DFT results

## monoclinic MgCd2MnS4 in Pm, applied [100]–[001] shear of +1.8%
GGA-PBEsol results
⟨dNN⟩: 2.433 Å
minimum first-shell distance around Cd: 2.506 Å
largest Cd–ligand distance in the first coordination shell: 2.525 Å

## cubic CdNi2O4 in Fd-3m, +1.5% (110) biaxial strain, out-of-plane dimension fixed
GGA-PBEsol results
⟨dNN⟩: 1.992 Å
minimum first-shell distance around O: 1.960 Å
largest O–ligand distance in the first coordination shell: 2.166 Å

## tetragonal ordered GeHf0.5Zr0.5O3 in P4/mmm, fixed Ge2HfTiO6 cell
GGA-PBE results
⟨dNN⟩: 2.157 Å
mean distance between the zirconium site and the 6 closest atoms: 2.003 Å

## CuGaO2 in R3m, +2.4% biaxial strain in the (10-10) plane, other dimensions held
LDA results
⟨dNN⟩: 1.897 Å
minimum first-shell distance around Ga: 1.847 Å
largest Ga–ligand distance in the first coordination shell: 1.965 Å

## tetragonal ordered Zr0.5Ti0.5S2 in I-4m2, +2% (110) biaxial strain, out-of-plane dimension fixed
GGA-PBEsol results
⟨dNN⟩: 2.440 Å
minimum first-shell distance around Zr: 2.505 Å
largest Zr–ligand distance in the first coordination shell: 2.525 Å

## orthorhombic ordered HgS0.8Se0.2 in Imm2, fixed Cd5S4Se cell
r²SCAN results
⟨dNN⟩: 2.552 Å
mean distance between the mercury site and the 4 closest atoms: 2.571 Å

## GeBi2S2Te2 in I-4m2, on the lattice of SnBi2S2Te2
GGA-PBE results
⟨dNN⟩: 2.922 Å
mean distance between the germanium site and the 6 closest atoms: 2.978 Å

## tetragonal TiAl3 (titanium trialuminide) in I4/mmm, fixed ZrAl3 cell
r²SCAN results
⟨dNN⟩: 2.828 Å
mean distance between the titanium site and the 12 closest atoms: 2.901 Å

## ordered Zr0.75Ti0.25SeTe, two-dimensional (2D) nanosheet
GGA-PBE results
⟨dNN⟩: 2.706 Å
thickness excluding van der Waals radii: 3.428 Å
unit-cell edge length a: 7.669 Å
mean distance between the zirconium site and the 6 closest atoms: 2.803 Å

## tetragonal In5Bi3 in I4/mcm, -3% axial strain along [110] at fixed cross-section
LDA results
⟨dNN⟩: 3.124 Å
minimum first-shell distance around Bi: 3.052 Å
largest Bi–ligand distance in the first coordination shell: 3.490 Å

## trigonal NbSiC2 in P3m1, -2.4% (0001) biaxial strain, out-of-plane dimension fixed
GGA-PBE results
⟨dNN⟩: 1.945 Å
minimum first-shell distance around C: 1.889 Å
largest C–ligand distance in the first coordination shell: 2.060 Å

## rhombohedral BaCdF2Cl2 in R-3m
GGA-PBEsol results
remark: doubtful
⟨dNN⟩: 2.454 Å
length of lattice vector c: 20.08 Å
mean distance between the cadmium site and the 2 closest atoms: 2.360 Å

## monoclinic SnGeSi10 in Cm, -3.6% (010) biaxial strain, out-of-plane dimension fixed
GGA-PBE results
⟨dNN⟩: 2.318 Å
minimum first-shell distance around Sn: 2.477 Å
largest Sn–ligand distance in the first coordination shell: 2.508 Å

## hexagonal ordered Hg0.5Zn0.5Se in P6_3mc, fixed HgZnS2 cell
r²SCAN results
⟨dNN⟩: 2.394 Å
mean distance between the selenium site and the 4 closest atoms: 2.456 Å

## Sc3TiN4 in Pm-3m, +1.5% biaxial strain in the (110) plane, other dimensions held
GGA-PBE results
⟨dNN⟩: 2.238 Å
minimum first-shell distance around Sc: 2.238 Å
largest Sc–ligand distance in the first coordination shell: 2.255 Å

## hexagonal HfMoN2 in P-6, +3% axial strain along [0001] at fixed cross-section
GGA-PBE results
⟨dNN⟩: 2.080 Å
minimum first-shell distance around Mo: 2.003 Å
largest Mo–ligand distance in the first coordination shell: 2.219 Å